{"compound": "AgMg₂AlS₄", "space_group": "#31", "system": "temperature: 300", "method": "HSE", "lattice thermal conductivity along c at 300 K by the Boltzmann equation in HSE06 [W/(m K)]": 3.14}
{"compound": "Tm₅Sb₂", "space_group": "#63", "method": "r²SCAN, with independent particles", "film's extinction coefficient k at 365 nm": 2.00, "film's refractive index n at 365 nm": 2.68}
{"compound": "In₂Se", "space_group": "#164", "system": "(011̄1)-oriented surface", "method": "r²SCAN+rVV10", "work function [eV]": 3.63}
{"compound": "Mn3WO6", "space_group": "R-3", "method": "r²SCAN+U", "remark": "without scattering by spins", "lattice thermal conductivity along a at 300 K by the Boltzmann equation in r2SCAN+U [W/(m K)]": 2.11, "lattice thermal conductivity along b at 300 K by the Boltzmann equation in r2SCAN+U [W/(m K)]": 2.11, "lattice thermal conductivity along c at 300 K by the Boltzmann equation in r2SCAN+U [W/(m K)]": 1.82, "lattice thermal conductivity in its best direction at 300 K by the Boltzmann equation in r2SCAN+U [W/(m K)]": 2.11, "mean lattice thermal conductivity with one isotope of each element at 300 K by the Boltzmann equation in r2SCAN+U [W/(m K)]": 2.01}
{"compound": "Ba₃GaN₃", "space_group": "#176", "system": "temperature: 900, bands: hse06, doping: 19", "method": "r²SCAN's bands fitted to HSE06's (with spin-orbit coupling)", "band gap of the bands used, in HSE06 with spin-orbit coupling, negative for an overlap [eV]": 1.20}
{"compound": "Ho₂Fe₃Al", "space_group": "#166", "method": "r²SCAN+DMFT at 600 K with a fixed double counting", "resistivity's change with a tenth of the assumed scattering rate [%]": 15, "paramagnet's electronic thermal conductivity at 600 K by DMFT [W/(m K)]": 13.7}
{"compound": "Pa3Ru9B2", "space_group": "P-3m1", "method": "r²SCAN", "bulk modulus [GPa]": 247}
{"compound": "Sc₂GeI₂", "space_group": "#166", "method": "HSE", "calculated band gap [eV]": 0.42}
{"compound": "MgBeSn₂P₄", "space_group": "#82", "method": "r²SCAN", "lattice thermal conductivity along a at 300 K by the Boltzmann equation in r2SCAN [W/(m K)]": 20.93, "lattice thermal conductivity along b at 300 K by the Boltzmann equation in r2SCAN [W/(m K)]": 20.93, "lattice thermal conductivity along c at 300 K by the Boltzmann equation in r2SCAN [W/(m K)]": 20.09, "free path beyond which half of the heat is carried at 300 K by the Boltzmann equation in r2SCAN [nm]": 281.4, "mean lattice thermal conductivity with one isotope of each element at 300 K by the Boltzmann equation in r2SCAN [W/(m K)]": 22.52, "share of the heat-carrying phonons' scattering that is by four-phonon collisions at 300 K by the Boltzmann equation in r2SCAN [%]": 6.1}
{"compound": "K₄CdAs₂", "space_group": "#166", "method": "r²SCAN", "bulk modulus [GPa]": 16}
{"compound": "Cu₂ZnSiTe₂Se₂", "space_group": "#5", "method": "DD-r²SCANH with spin-orbit coupling", "calculated band gap [eV]": 1.20}
{"compound": "MgHgTe₂", "space_group": "#160", "method": "derived from AMSET without the carriers' screening of phonons (r²SCAN's bands fitted to HSE06's, with spin-orbit coupling), and from the phonons' Boltzmann equation (r²SCAN+rVV10)", "peak figure of merit with holes at 600 K for the lattice scaled from 300 K": 0.463}
{"compound": "TiGeO4", "space_group": "Cmmm", "system": "temperature: 300", "method": "GGA-PBEsol", "lattice thermal conductivity along c at 300 K by the Boltzmann equation in PBEsol [W/(m K)]": 24.32}
{"compound": "Y₅Si₂Bi₂", "space_group": "#64", "method": "r²SCAN+rVV10", "volume [Å³ per atom]": 26.6}
{"compound": "beta-FeSi₂", "system": "temperature: 600, doping: 19", "method": "r²SCAN's bands with HSE06's correction to the gap (with spin-orbit coupling)", "calculated band gap with spin-orbit coupling, negative for an overlap [eV]": 1.60}
{"compound": "R-Nb₂O₅", "method": "r²SCAN", "density [g/cm³]": 4.50, "energy above competing phases [meV/atom]": 8, "cohesive energy [eV/atom]": 6.75, "measured": "Nb2O5 (phase not stated): density 4.47 g/cm³ (theoretical (fully dense)), cohesive energy 6.85 eV per atom (atomization enthalpy at 298 K, from measured heats, thermochemical cycle)"}
{"compound": "HgZn2S3", "space_group": "Fdd2", "method": "MPB, on r²SCAN+rVV10 with the gap of HSE06", "shortest wavelength at which a waveguide's dispersion is anomalous [nm]": 863}
{"compound": "Sc₃TiNi₄", "space_group": "#123", "method": "r²SCAN", "width of the hyperbolic range of photon energy [eV]": 0.00, "chroma C*": 7, "lightness L*": 66, "redness a*": 4, "yellowness b*": -6, "least plasma energy over polarisations [eV]": 3.00}
{"compound": "Ga₂MoO₆", "space_group": "#136", "method": "perturbation theory (r²SCAN)", "electronic permittivity, as AMSET was given it": 6.0}
{"compound": "Cu3SiO4", "space_group": "I-42m", "method": "Meep, on r²SCAN+U with the gap of HSE06", "wire-grid extinction ratio at 248 nm [dB]": 2.6, "wire-grid transmittance at 248 nm [%]": 87}
{"compound": "Ti₃Rh₂In₃", "space_group": "#189", "system": "spin-orbit: if heavy", "method": "r²SCAN", "phonon-limited resistivity at 300 K along the best direction in r2SCAN, with any correction for spin-orbit coupling [μΩ cm]": 29.56, "ratio of the highest to the lowest resistivity by direction in r2SCAN, with any correction for spin-orbit coupling": 3.35, "phonon-limited resistivity at 77 K by Ziman's formula in r2SCAN, with any correction for spin-orbit coupling [μΩ cm]": 7.92, "rise of the phonon-limited resistivity with temperature at 300 K [% per K]": 0.366, "Drude lifetime of the electrons at 300 K in r2SCAN, with any correction for spin-orbit coupling [fs]": 14.1, "plasma energy in r2SCAN, with any correction for spin-orbit coupling [eV]": 2.50}
{"compound": "Bi₃ScSe₆", "space_group": "#11", "method": "derived from AMSET without the carriers' screening of phonons (r²SCAN's bands fitted to HSE06's, with spin-orbit coupling), and from the phonons' Boltzmann equation (r²SCAN+rVV10)", "peak figure of merit with electrons at 300 K for the calculated lattice": 0.177}
{"compound": "Bi₃AsS₃", "space_group": "#160", "method": "r²SCAN+D4", "energy of formation [eV per atom]": -0.26}
{"compound": "CaHgO2", "space_group": "R-3m", "method": "HSE", "calculated band gap [eV]": 3.84}
{"compound": "η-Fe₂C", "method": "optB88-vdW", "energy of formation [eV per atom]": 0.02, "measured": "Fe2C (phase not stated): formation enthalpy 20.6 kJ/mol, or 0.0712 eV/atom (298 K)"}
{"compound": "Sn₄TeS₃", "space_group": "#2", "method": "r²SCAN", "electronic permittivity by r2SCAN": 14.80}
{"compound": "Nd2Ta3Si4", "space_group": "P21/c", "method": "r²SCAN", "density [g/cm³]": 9.35, "energy above competing phases [meV/atom]": 32, "states at Fermi level [per eV per atom]": 0.47}
{"compound": "CaIn2O4", "space_group": "Fd-3m", "method": "r²SCAN", "energy of formation [eV per atom]": -2.25}
{"compound": "Ti₂Mn", "space_group": "#139", "method": "r²SCAN", "density [g/cm³]": 5.66, "energy above competing phases [meV/atom]": 25, "cohesive energy [eV/atom]": 4.26, "states at Fermi level [per eV per atom]": 0.68}
{"compound": "rhombohedral BiFeO3", "space_group": "R3c", "method": "HSE", "static permittivity": 37.4, "measured": "static permittivity 100 (approximate value, epsilon33)"}
{"compound": "YGaN₂", "space_group": "#26", "method": "r²SCAN", "calculated least direct gap [eV]": 1.72}
{"compound": "Hg₂BeTe₃", "space_group": "#36", "method": "r²SCAN+rVV10", "density [g/cm³]": 7.36, "energy above competing phases [meV/atom]": 13, "cohesive energy [eV/atom]": 2.40}